formula  symmetry  case  method  vibrational energy ħω of O in the fixed host (lowest of three modes) [meV]  vibrational energy ħω of O in the fixed host (middle of three modes) [meV]  vibrational energy ħω of O in the fixed host (highest of three modes) [meV]
Mo2C  Pbcn  O trapped at a vacancy of Mo, O next to 5 Mo and 2 C  r2SCAN meta-GGA  50  53  64
Ti2AlN  P63/mmc  migration of the O interstitial, 3D migration, highest saddle point, O with 6 Ti neighbours, host N atoms relaxed off-site  r2SCAN meta-GGA  54  58  69
VSi2  P6222  one O atom captured by the V monovacancy, O coordinated by 3 Si  r2SCAN meta-GGA  43  55  68
NbC  Fm-3m  O interstitial defect (O_i), lowest-energy site, O kicks out C and occupies its site, O coordinated by 6 Nb and 1 C, host C displaced off-lattice  r2SCAN meta-GGA  36  37  47
Ti2CN  I41/amd  oxygen trapped by the nitrogen vacancy, O coordinated by 6 Ti  r2SCAN meta-GGA  47  47  49